[r2SCAN] Ta6MoPt in I4/mmm: mean Bader charge on tantalum atoms = 0.37 e, mean Bader charge on molybdenum atoms = -0.44 e, mean Bader charge on platinum atoms = -1.81 e
[r2SCAN] tetragonal Sr2PdAu3Sn4 intermetallic in No. 115: mean Bader charge on strontium atoms = 1.45 e, mean Bader charge on palladium atoms = -0.72 e, mean Bader charge on gold atoms = -1.09 e, mean Bader charge on tin atoms = 0.27 e
[r2SCAN] hexagonal CoRh3 intermetallic in No. 187: mean Bader charge on cobalt atoms = 0.35 e, mean Bader charge on rhodium atoms = -0.12 e
[r2SCAN] monoclinic yttrium gallium sulfide (Y4Ga2S) in No. 12: mean Bader charge on yttrium atoms = 1.43 e, mean Bader charge on gallium atoms = -1.96 e, mean Bader charge on sulfur atoms = -1.81 e
[r2SCAN] hexagonal barium lanthanum technetium oxide (Ba3LaTc2O9) in No. 194: mean Bader charge on barium atoms = 1.60 e, mean Bader charge on lanthanum atoms = 2.09 e, mean Bader charge on technetium atoms = 2.13 e, mean Bader charge on oxygen atoms = -1.24 e
[r2SCAN] cubic EuTl3 intermetallic in No. 221: mean Bader charge on europium atoms = 1.24 e, mean Bader charge on thallium atoms = -0.41 e
[r2SCAN] Sc2Nb4Ga3C3 in C2/c: mean Bader charge on scandium atoms = 1.60 e, mean Bader charge on niobium atoms = 1.29 e, mean Bader charge on gallium atoms = -0.85 e, mean Bader charge on carbon atoms = -1.93 e
[r2SCAN+rVV10] SrSnBr4 in P2/m: mean Bader charge on strontium atoms = 1.58 e, mean Bader charge on tin atoms = 1.19 e, mean Bader charge on bromine atoms = -0.69 e
[r2SCAN] monoclinic lanthanum tin nitride (La5Sn3N) in No. 12: mean Bader charge on lanthanum atoms = 1.43 e, mean Bader charge on tin atoms = -1.78 e, mean Bader charge on nitrogen atoms = -1.80 e
[r2SCAN] CaNi2Al2 in P4/nmm: mean Bader charge on calcium atoms = 1.39 e, mean Bader charge on nickel atoms = -2.03 e, mean Bader charge on aluminum atoms = 1.34 e
[r2SCAN+U] VO2 in P1: mean Bader charge on vanadium atoms = 2.21 e, mean Bader charge on oxygen atoms = -1.11 e
[r2SCAN] monoclinic titanium molybdenum indium carbide (Ti2Mo4In3C3) in No. 15: mean Bader charge on titanium atoms = 1.49 e, mean Bader charge on molybdenum atoms = 0.78 e, mean Bader charge on indium atoms = -0.37 e, mean Bader charge on carbon atoms = -1.66 e
[r2SCAN+rVV10] ErPSe4 in P-1: mean Bader charge on erbium atoms = 1.90 e, mean Bader charge on phosphorus atoms = 0.51 e, mean Bader charge on selenium atoms = -0.60 e
[r2SCAN+rVV10] C2H6KO6P in P21/c: mean Bader charge on potassium atoms = 0.89 e, mean Bader charge on hydrogen atoms = 0.47 e, mean Bader charge on carbon atoms = 0.52 e, mean Bader charge on phosphorus atoms = 3.66 e, mean Bader charge on oxygen atoms = -1.40 e
[r2SCAN] tetragonal ScZn11 intermetallic in No. 141: mean Bader charge on scandium atoms = 1.54 e, mean Bader charge on zinc atoms = -0.14 e
[r2SCAN] MgNi3Al2 in P4/mmm: mean Bader charge on magnesium atoms = 1.56 e, mean Bader charge on nickel atoms = -1.78 e, mean Bader charge on aluminum atoms = 1.89 e